Calculated properties

According to r2SCAN+rVV10 with HSE06 band edges, Cmcm SrSn(001) on P63/m Si3N4(10-10) (remark: this method failed a lab check: a barrier's change between two metals on one substrate) has an electron barrier of 3.41 eV and a hole barrier of 2.38 eV.
At the r2SCAN with HSE06 band edges level, HfRh deposited on 6H-SiC(0001) (remark: this method failed its lab check) shows an electron barrier of 1.12 eV and a hole barrier of 1.79 eV.
According to r2SCAN+rVV10 with HSE06 band edges, the Ir(100) [Fm-3m]/ScAlN2(110) [Pmc2_1] [wurtzite (10-10)] contact (remark: this method failed a lab check: a barrier's change between two metals on one substrate) has an electron barrier of 2.32 eV and a hole barrier of 1.89 eV.
At the r2SCAN+rVV10 level, V2AlC(0001) [P6_3/mmc] on a SnWO4(010) [Pnna] substrate (remark: this method failed a lab check: work of separation) shows a work of separation of 1.30 J/m².
According to r2SCAN with HSE06 band edges, IrSi deposited on AlN(0001) (remark: this method failed its lab check) has an electron barrier of 3.35 eV and a hole barrier of 2.25 eV.
According to r2SCAN+rVV10, LaGaO3(100) [Pnma] on a Si3N4(10-10) [P31c] substrate has a work of separation of 3.67 J/m², a shortest distance across of 1.65 Å and an interface dipole of -3.05 eV.
According to DFT-r2SCAN, Mo in place of Co at the interface of CoSi2(110) on Si(110) (1.59×10¹⁴ per cm²) (remark: another sort of site lies lower; the contact is strongly strained; an idealized interface; this method failed its lab check) has a segregation energy (from the interior of CoSi2) of -0.26 eV.
According to r2SCAN+rVV10 with HSE06 band edges, Cmcm YGe3(001) on Fm-3m SrF2(111) (remark: this method failed a lab check: a barrier's change between two metals on one substrate) has an electron barrier of 3.14 eV and a hole barrier of 5.93 eV.
At the r2SCAN+rVV10 level, Fe(110) on In2O3(110) (bixbyite structure) shows a spacing of 1.28 Å.
According to r2SCAN+rVV10, TaN(10-10) [P-6m2] on a CdS(100) [F-43m] substrate (remark: this method failed a lab check: work of separation) has a work of separation of 0.61 J/m².
At the r2SCAN+rVV10 with HSE06 band edges level, the Pt3Sn(111)–ML WSe2 interface (remark: this method failed a lab check: a barrier's change between two contacts, against spectra) shows an electron barrier of 0.973 eV and a hole barrier of 0.777 eV.
At the r2SCAN+rVV10 with HSE06 band edges level, the MnF2(100) [P4_2/mnm]/AlInP2(112) [P-4m2] [zincblende (110)] heterointerface shows a valence offset (film less substrate) of -1.56 eV and a conduction offset (film less substrate) of 1.07 eV.
At the r2SCAN+rVV10 level, Pm-3m ScPt3(100) on P-4m2 InGaSb2(001) [zincblende (100)] (remark: this method failed a lab check: work of separation) shows a work of separation of 2.90 J/m².
At the HSE06+SOC level, the In0.625Al0.375As/InP heterojunction, strained to InP (001) shows an electron barrier from the first layer into the second of -0.047 eV, a hole barrier from the first layer into the second of 0.282 eV, a calculated first layer's gap of 1.149 eV and a calculated second layer's gap of 1.384 eV.
According to r2SCAN+rVV10, I-42d ZnCN2(110) on P-4m2 AlInP2(100) [zincblende (110)] has a work of separation of 0.95 J/m², a shortest distance across of 1.85 Å and an interface dipole of 0.08 eV.
According to a dielectric-dependent hybrid+SOC, the PbHf0.75Sn0.25O3/PbHfO3 heterojunction, strained to PbHf0.75Sn0.25O3 (001) has a hole barrier from the first layer into the second of -0.095 eV, a calculated first layer's gap of 3.569 eV and a calculated second layer's gap of 3.563 eV.